Calculated properties

Formula & Space group & Method & Remark & Nonlinear optical coefficient d$_{14}$ [pm/V] & Nonlinear optical coefficient d$_{11}$ [pm/V] & Nonlinear optical coefficient d$_{22}$ [pm/V] & Nonlinear optical coefficient d$_{12}$ [pm/V] & Nonlinear optical coefficient d$_{23}$ [pm/V] & Nonlinear optical coefficient d$_{32}$ [pm/V] \\
\hline
ZnIn$_2$TeS$_3$ & P1, No. 1 & DFT-r2SCAN & signs depend on the cell's orientation & 32.2 & 9.71 & 8.83 & 8.26 & 7.54 & 4.04 \\